With r2SCAN+rVV10, we obtain for the reaction CH3* + H* → CH4(g) (recombinative desorption) at the two atoms of one dimer (Si-CH3 and Si-H) on otherwise H-covered 3C-SiC(001)-2×1 (1.52 nm² cell) (remark: other bonds change too) a C-H distance at the transition state (a bond that the reaction forms) of 1.35 Å, a Si-C distance at the transition state (a bond that the reaction breaks) of 2.11 Å, a Si-H distance at the transition state (a bond that the reaction breaks) of 2.04 Å and a lower bound on the transition state's imaginary frequency of 1133 cm-1.